Simulation summary

r²SCAN predicts that the interstitial-substitutional N-S pair (S on the Mo site) in Mo [No. 229] (pair at 2.40 Å in a cell of 108 lattice sites, no bridging host atoms, 5 Mo in the first shell of N) has an off-centre shift of sulfur relative to its lattice site of 0.98 angstrom.